DFT results

When a Cd substitutional on Al (CdAl) (next to 6 Al and 6 Rh) in Rh2Al5 (space group #194) (1 in 20) is calculated with GGA-PBEsol, the substitution energy is 1.72 eV.